Computed values

* GeSi$_4$Sn(0 1 0) (space group Imm2), slab thickness 6.0 Å, H-passivated: LDA CBM depth below vacuum 3.2 eV
* SeTe$_2$Zn$_3$(1 0 0) (space group Imm2), 6.3 Å thin film: HSE06@PBE CBM depth below vacuum 3.4 eV
* Mg2CdO3 (space group Immm), (010) surface, 8.9 Å film: rVV10 CBM depth below vacuum 3.4 eV
* Ba$_3$P$_4$(0 1 0) (space group Fdd2), 13.8 Å thin film: r2SCAN CBM depth below vacuum 2.2 eV
* SnS2, neutral Sn-on-S antisite in a sheet, 36-atom cell: HSE06 (remark: doubtful) CBM depth below vacuum 5.2 eV
* GeSc$_2$Se$_2$Te$_2$(0 1 0) (space group Imm2), 8.7 Å thin film: optB88-vdW CBM depth below vacuum 4.3 eV
* Mo$_2$SSe$_3$ (space group P2/m), atomically thin sheet, 3-layer: PBE (remark: doubtful) CBM depth below vacuum 3.9 eV
* corundum-type In2O3 (space group R-3c), (0001) surface, 12.1 Å film: PBE CBM depth below vacuum 5.0 eV [measured: In2O3 (Ia-3): electron affinity = 4.45 eV]
* Sb$_2$SeTe$_2$ (space group Pm), atomically thin sheet, 3-layer: LDA (remark: doubtful) CBM depth below vacuum 5.1 eV
* chalcopyrite zinc tin arsenide(1 1 0), 4.1 Å thin film: SCAN CBM depth below vacuum 4.3 eV
* AlInP$_2$, (11-20) surface slab, around 8 Å thick, {110} surface in the parent cubic setting, substitutional Sb on the outermost P sites: PBE CBM depth below vacuum 3.8 eV
* wurtzite magnesium selenide(11-20) (space group P6$_3$mc), 8.4 Å thin film: HSE06@PBE CBM depth below vacuum 3.1 eV
* tetragonal scheelite bismuth vanadate(0 0 1), 5.8 Å thin film: PBEsol CBM depth below vacuum 4.6 eV
* Al$_5$As$_3$P$_2$(11-20) (space group R3m), 7.9 Å thin film: LAK CBM depth below vacuum 4.0 eV
* AgAsBa(11-20) (space group P6$_3$/mmc), 11.4 Å thin film: SCAN CBM depth below vacuum 3.3 eV
* hexagonal zinc sulfide(10-10), 13.1 Å thin film: PBE CBM depth below vacuum 3.6 eV [measured: ZnS (zincblende, F-43m): electron affinity = 3.9 eV]